Within r2SCAN+rVV10, AsOF (No. 14) is found to have an average atomic basin volume of arsenic from Bader analysis of 16.2 Å³, an average atomic basin volume of oxygen from Bader analysis of 15.0 Å³ and an average atomic basin volume of fluorine from Bader analysis of 16.2 Å³. ZnCa2Ge3 (No. 194) was studied in r2SCAN meta-GGA, where its average atomic basin volume of calcium from Bader analysis equals 14.5 Å³, its average atomic basin volume of zinc from Bader analysis equals 18.5 Å³ and its average atomic basin volume of germanium from Bader analysis equals 28.7 Å³.